Crystal & Space group & Functional & Result \\
\hline
Sr2Ir4Sn3Sb & P-4m2 & r2SCAN & interband ε2 (0.5 eV) 61; interband ε2 (0.75 eV) 38; interband ε2 (1 eV) 37; interband ε2 (1.25 eV) 37; interband ε2 (1.5 eV) 27; interband ε2 (2 eV) 13 \\
Ca2Fe2O5 & Ima2 & r2SCAN+U & electron density of states mass 12 m_e; effective density of conduction states at 300 K 1.1e+21 per cm³; distance to the next conduction band of its spin 0.00 eV; hole mass 0.73 m_e; hole density of states mass 2.0 m_e; effective density of valence states at 300 K 6.9e+19 per cm³ \\